DFT results

* HF adsorbed on bare θ-TaN(0001), ending in Ta, coverage 1.12 per nm², reacted: split into F (on Ta) and H (on Ta), 1 F-H bond opened: r²SCAN+rVV10 (remark: the surface is metastable, as it has a lower form) nonlocal dispersion term of the adsorption energy -0.13 eV
* SiHCl₃ on a (2×2)-O overlayer at hcp hollows on Ru(0001), θ_O = 1/4 ML, coverage 0.99 per nm², reacted: split into SiCl2 (on O and Ru), H (on Ru) and Cl (on Ru), 1 Si-H and 1 Si-Cl bonds opened: r²SCAN+rVV10 nonlocal dispersion term of the adsorption energy -0.67 eV
* HF on the bare MgO(100) surface, coverage 0.71 per nm², reacted: split into F (on Mg) and H (on O), 1 F-H bond opened: r²SCAN+rVV10 nonlocal dispersion term of the adsorption energy -0.07 eV
* HBr adsorbate on a clean amorphous InGaZnO₄ substrate, coverage 0.86 per nm², reacted: split into Br (on Zn) and H (on O), 1 Br-H bond opened: r²SCAN+rVV10 (remark: one small patch, and a learned potential made the glass) nonlocal dispersion term of the adsorption energy -0.18 eV
* AlHMe2 adsorbed on bare Co(0001), coverage 1.19 per nm², reacted: split into AlCH3 (on Co), H (on Co) and CH3 (on Co), 1 Al-H and 1 Al-C bonds opened: r²SCAN+rVV10 nonlocal dispersion term of the adsorption energy -0.46 eV
* trisilylamine adsorbed on bare Ir(111), coverage 0.98 per nm², reacted: split into Si3NH3 (on Ir) and 6 × H (on Ir), 6 Si-H bonds opened: r²SCAN+rVV10 nonlocal dispersion term of the adsorption energy -0.91 eV
* SOCl₂ on clean Mo(110), coverage 0.89 per nm², reacted: split into S (on Mo), O (on Mo) and 2 × Cl (on Mo), 1 S-O and 2 S-Cl bonds opened: r²SCAN+rVV10 nonlocal dispersion term of the adsorption energy -0.57 eV
* atomic Cl adsorbed on bare wurtzite ZnO(10-10), 0.75/nm² coverage: r²SCAN+rVV10 (remark: a self-trapped state could be lower; the gap nearly closes, so it's sensitive to the cell and method) nonlocal dispersion term of the adsorption energy -0.13 eV, zero-point energy change on adsorption 0.03 eV, highest harmonic wavenumber of the adsorbate 290 cm-1